Calculated properties

Calculations on one impact of a neutral 5 eV H atom on clean Si(100)-p(2×2) asymmetric-dimer surface after addition of 10.2 Cl/nm² (incident along the surface normal, aim point 0.1 Å from the topmost Si, trajectory 1.85 Å from Cl (1.0 Å above the top) and 0.10 Å from a top Si, T = 0 K, depth measured down from the topmost host atom (negative above)) with r2SCAN molecular dynamics (remark: one trajectory, not a mean) yield a kinetic energy of the slab (at 0.3 fs) of 0.00 eV, a kinetic energy of the slab (at 2.3 fs) of 0.00 eV, a kinetic energy of the slab (at 4.4 fs) of 0.00 eV, a kinetic energy of the slab (at 6.6 fs) of 0.00 eV, a kinetic energy of the slab (at 8.9 fs) of 0.10 eV and a kinetic energy of the slab (at 10.6 fs) of 0.40 eV.
Calculations on one impact of a neutral 25 eV Kr atom on pristine W(110) (normal incidence, impact parameters 0.87 Å to top-layer W and 0.84 Å to W at depth 2.1 Å, slab at 0 K, depth measured from the topmost host atom, positive inward) with r2SCAN molecular dynamics (remark: one trajectory, not a mean) yield a kinetic energy of the slab (at 202.5 fs) of 5.25 eV and a kinetic energy of the slab (at 370.5 fs) of 3.53 eV.